{"compound": "BaSn2", "space_group": "P6_3mc", "method": "r2SCAN", "calculated band gap [eV]": 0.00}
{"compound": "TiMnRh2", "space_group": "P4/mmm", "method": "r2SCAN", "magnetic moment per atom [Bohr magnetons per atom]": 1.22}
{"compound": "RuRh3ZnAl3", "space_group": "R-3m", "method": "r2SCAN", "cell volume per atom [Å3/atom]": 13.2}
{"compound": "LaB2O4Cl", "space_group": "C2", "method": "r2SCAN", "density [g cm⁻³]": 3.98, "formation energy with respect to competing phases [meV per atom]": -5, "atomization energy per atom [eV per atom]": 6.58}
{"compound": "elpasolite Rb2NaCoF6", "method": "r²SCAN+rVV10", "cell volume per atom [Å3/atom]": 13.9}
{"compound": "CuAl", "space_group": "Cmcm", "method": "r2SCAN", "calculated band gap [eV]": 0.00, "lab value": "CuAl (C2/m): band gap 0 eV (metallic, no gap)"}
{"compound": "YTi2Si2", "space_group": "I4/mmm", "method": "PBE", "magnetic moment per atom [Bohr magnetons per atom]": 0.00}
{"compound": "Hf5NiIr4", "space_group": "Cmcm", "method": "r2SCAN", "formation enthalpy [eV per atom]": -0.93}
{"compound": "Rb2MoO4", "space_group": "Fddd", "method": "HSE06", "calculated minimum direct band gap [eV]": 6.15}
{"compound": "LiLaEuTe3", "space_group": "Cmcm", "method": "PBE", "magnetic moment per atom [Bohr magnetons per atom]": 1.17}
{"compound": "U3BC2", "space_group": "C2/m", "method": "r2SCAN", "density [g cm⁻³]": 14.82, "formation energy with respect to competing phases [meV per atom]": 100, "atomization energy per atom [eV per atom]": 6.59, "density of states at the Fermi energy [per eV per atom]": 0.91}
{"compound": "Ta2NbI7", "space_group": "I4/mmm", "method": "r²SCAN+rVV10", "magnetic moment per atom [Bohr magnetons per atom]": 0.00}
{"compound": "WO2Cl2", "space_group": "Fmm2", "method": "r2SCAN", "formation enthalpy [eV per atom]": -1.79, "lab value": "WO2Cl2 (phase not stated): formation enthalpy -780 kJ/mol (298 K)"}
{"compound": "BaNi3As3", "space_group": "Pm-3", "method": "r2SCAN", "magnetic moment per atom [Bohr magnetons per atom]": 0.00}
{"compound": "Tl2MnO3", "space_group": "Imma", "method": "r²SCAN+U", "highest magnetic moment on any atom [Bohr magnetons]": 2.59, "spontaneous magnetization [T]": 0.00, "FM stabilisation energy against the most favourable competing order [meV per magnetic atom]": -70}
{"compound": "K2BeP2", "space_group": "Cmc2_1", "method": "r²SCAN+rVV10", "magnetic moment per atom [Bohr magnetons per atom]": 0.00}